DFT results

1. AgCuIn (Cm): DFT (PBEsol) unit-cell edge length a 13.44 angstrom, b-axis length 4.468 angstrom, length of lattice vector c 7.924 angstrom, crystal density 9.663 g/cm3, nearest-neighbor distance averaged over all atoms 2.676 angstrom, β (conventional cell) 124.2 deg
2. Zn₉Fe₆SmCa₂ (P6/mmm, No. 191): DFT (PBE) unit-cell edge length a 8.968 angstrom, length of lattice vector c 4.317 angstrom